O vacancy near the Al2O3/cation-terminated In0.5Ga0.5As(001) interface, 0.0 Å into the amorphous Al2O3 from interface 2, the lower cation-terminated (001) face of In0.5Ga0.5As against Al2O3, at a site bonded to 1 Al + 1 Ga + 1 In; HSE06 (remark: one site in one model); net spin moment (charge state 0): 0.00 μB; shortest distance across the vacancy, Al-Ga (charge state 0): 3.37 Å
O vacancy close to the interface between SiO2 and 4H-SiC(11-20), within a-SiO2, 2.0 Å beyond interface 1, first shell of 2 Si; HSE06 (remark: one site in one model); net spin moment (charge state +1): 1 μB; shortest distance across the vacancy, Si-Si (charge state +1): 2.57 Å; largest Hirshfeld spin of one atom, on Si (charge state +1): 0.28 μB
N_O with an additional F near the a-SiO2/a-InGaZnO4 interface, model 2, in the amorphous InGaZnO4, 3.5 Å away from interface 1; HSE06 (remark: one site in one model); net spin moment (charge state +2): 0.00 μB
complex of one oxygen vacancy and 2 hydrogen atoms near the a-Al2O3/a-InGaZnO4 interface, in the amorphous InGaZnO4, 1.6 Å away from interface 2; HSE06 (remark: one site in one model; the passivant doesn't stay bonded at the defect); net spin moment (charge state +4): 0.00 μB
Na_W point defect in suspended monolayer 2H-WS2; HSE06 (remark: such sites, shapes and spins missed their lab check); net spin moment (charge +1): 0.0 μB; distance from the Na atom to its nearest neighbour, S (charge +1): 2.60 Å; Bader charge of the Na atom (charge +1): 0.81 e; net spin moment (charge 0): 1 μB; distance from the Na atom to its nearest neighbour, S (charge 0): 2.58 Å; Bader charge of the Na atom (charge 0): 0.81 e
substitutional Bi on the N site (Bi_N) in freestanding monolayer h-BN; HSE06 (remark: such sites, shapes and spins missed their lab check); net spin moment (charge +1): 1 μB; distance from the Bi atom to its nearest neighbour, B (charge +1): 2.33 Å; Bader charge of the Bi atom (charge +1): 0.28 e; net spin moment (charge 0): 0.0 μB; distance from the Bi atom to its nearest neighbour, B (charge 0): 2.31 Å; Bader charge of the Bi atom (charge 0): 0.09 e
N on O's site with added H near the interface of amorphous HfO2 on amorphous InGaZn4O7, 6.7 Å into the amorphous InGaZn4O7 from interface 1; HSE06 (remark: one site in one model; the passivant doesn't stay bonded at the defect); net spin moment (charge state +1): 1 μB; largest Hirshfeld spin of one atom, on N (charge state +1): 0.74 μB
interstitial H near the interface of GeO2 on Ge(001), 4.2 Å into the Ge from interface 1, bonded to 2 Ge at charge +1, bonded to 1 Ge at charge -1; HSE06 (remark: one site in one model); net spin moment (charge state 0): 1 μB; length of the H atom's shortest bond, to Ge (charge state 0): 1.69 Å; intrinsic atomic orbital (IAO) charge of the H atom (charge state 0): -0.07 e; largest Hirshfeld spin of one atom, on Ge (charge state 0): 0.25 μB
interstitial H near the a-HfO2/a-In3GaZn2O8 interface, distance to interface 1 = 3.0 Å, in a-In3GaZn2O8, CN(O) = 1 at q = +1, CN(O) = 2 at q = -1; HSE06 (remark: one site in one model); net spin moment (charge state +1): 0.00 μB; length of the H atom's shortest bond, to O (charge state +1): 1.016 Å; intrinsic atomic orbital (IAO) charge of the H atom (charge state +1): 0.36 e
one neon atom on suspended defect-free graphene, at the TS for diffusion through the layer; r2SCAN+rVV10 (remark: bonds of the sheet break open); net spin moment: 0.00 μB; size of the largest atomic moment that opposes the main one (in its PAW sphere): 0.28 μB; size of the largest atomic moment (in its PAW sphere): 0.28 μB
N_O-H complex near the a-Al2O3/a-InGaZn4O7 interface, in the amorphous InGaZn4O7, 6.4 Å away from interface 1; HSE06 (remark: one site in one model; its depth differs with its charge); net spin moment (charge state +3): 1 μB; largest Hirshfeld spin of one atom, on N (charge state +3): 0.65 μB
Si dangling bond (backed by three N) with added Cl near the interface of SiO2 on Si3N4, in the amorphous Si3N4, 6.8 Å away from interface 1; HSE06 (remark: one site in one model); net spin moment (charge state +1): 1 μB; length of the Cl atom's shortest bond, to Si (charge state +1): 2.108 Å; intrinsic atomic orbital (IAO) charge of the Cl atom (charge state +1): -0.18 e; largest Hirshfeld spin of one atom, on N (charge state +1): 0.58 μB
an O vacancy with added N near the interface of amorphous Al2O3 on amorphous In3GaZn2O8, 6.7 Å into the amorphous In3GaZn2O8 from interface 2; HSE06 (remark: one site in one model); net spin moment (charge state +3): 2 μB; length of the N atom's shortest bond, to O (charge state +3): 1.222 Å; intrinsic atomic orbital (IAO) charge of the N atom (charge state +3): -0.18 e; largest Hirshfeld spin of one atom, on N (charge state +3): 1.01 μB
complex of one oxygen vacancy and 2 hydrogen atoms near the a-Al2O3/a-InGa3Zn2O8 interface, in the amorphous InGa3Zn2O8, 1.1 Å away from interface 1; HSE06 (remark: one site in one model; the passivant doesn't stay bonded at the defect); net spin moment (charge state +4): 0.00 μB
one H2 molecule on free-standing monolayer 1H-MoS2 with one S vacancy in the upper face, dissociated and chemisorbed; r2SCAN+rVV10 (remark: one such state, which may not be the lowest); net spin moment: 0.00 μB
near-interface Si dangling bond backed by three N, Si3N4 on the polar faces of GaN, interface 2 between GaN (N face, (000-1)) and amorphous Si3N4, 5.1 Å into the Si3N4; HSE06 (remark: one site in one model); net spin moment (charge state +1): 0.00 μB; length of the Si atom's shortest bond, to N (charge state +1): 1.634 Å; intrinsic atomic orbital (IAO) charge of the Si atom (charge state +1): 1.49 e